DFT results

[CAM-B3LYP] tetragonal KAg2SbSe4 (I-42m, No. 121) (remark: doubtful): computed widest gap near the Fermi level = 3.310 eV
[DFT (r2SCAN)] monoclinic Mg4CdZnS6 (P2/m, No. 10): lattice constant a = 6.415 Å, lattice constant b = 3.698 Å, lattice constant c = 9.045 Å
[DFT (r2SCAN)] monoclinic Ru2CuCo2 (Cm, No. 8): density of states within about 0.4 eV of the Fermi level = 1.047 states/eV per atom, spin polarisation near the Fermi level = -10.97 %, largest spin moment on one atom = 1.861 μB
[DFT (PBEsol)] B2 CoFe (Pm-3m), Al substituting for Co, 1 in 16: substitution energy = -0.24 eV
[DFT (r2SCAN)] monoclinic Na2Sb2Se3S (Pm, No. 6): formation energy = -0.73 eV per atom
[DFT (PBEsol)] molybdenum monophosphide (MoP), (110) thin film, about 8 Å thick, with As for the outermost P: computed band gap = 0.00 eV
[r²SCAN+rVV10] trigonal Pb2GeBr6 (P-31m, No. 162), neutral vacancy on the Pb sublattice, 27-atom cell, from the pure elements (remark: doubtful): formation energy = 3.29 eV
[WC] monoclinic V4Pd4Ag3Au (C2, No. 5): density of states within about 0.4 eV of the Fermi level = 0.849 states/eV per atom